Calculated properties

Compound & Space group & System & Theory & Remark & net μ_spin per cell [Bohr magnetons] & max. atomic spin moment ms [Bohr magnetons] \\
\hline
trigonal ordered In₀.₂₅Ga₀.₇₅Te₀.₅Se₀.₅ & P3m1, no. 156 & Pb incorporated on the Ga sublattice (Pb_Ga) (site 2 of 3), 1 out of 12 & LDA & doubtful: the moment doesn't fit the electron count, so bands are partly filled on this k-mesh & 0.556 & 0.109 \\
orthorhombic iron(III) niobate (FeNbO₄) & Cmmm, no. 65 & F incorporated on the O sublattice (F_O) (next to 1 Fe and 2 Nb), 1 out of 24 & PBEsol+U & - & 0.916 & 4.290 \\